[r2SCAN] Sc4La (I4/m): DOS near EF (about ±0.2 eV) = 1.668 states/eV per atom, ħω_p (directional average) = 2.964 eV, directionally averaged resistivity–mean free path product = 13.50 10⁻¹⁶ Ω m², bulk resistivity × MFP, basal plane = 14.80 10⁻¹⁶ Ω m²
[r²SCAN+rVV10] AlPd2Zr2Sb (I-42d): ΔHf = -0.84 eV atom⁻¹
[LDA] PtSnSSe3 (P3m1) (remark: doubtful: it relaxed to a cell whose proportions differ from the given one's by over 8%): lowest optical phonon frequency at Γ (imaginary shown as negative) = 37.02 1/cm
[PBEsol] NiRbPF6 (P3): bulk elastic modulus = 8 GPa